Computed values

crystal; space group; case; method; calculated lowest direct band-gap energy E_dir [eV]
hexagonal InVC₂; P6₃mc, no. 186; -; GGA-PBE; 0.686
Mg4H7F; Amm2; -0.5% uniaxial strain along [010]; GGA-PBEsol; 4.554
Sn3GeSi2N8; Pm; -; HSE06@PBE; 2.511
cubic Mg₃CTe; Pm-3m, no. 221; biaxially strained by +1.6% in the (001) plane; GW (G0W0@PBE); 1.076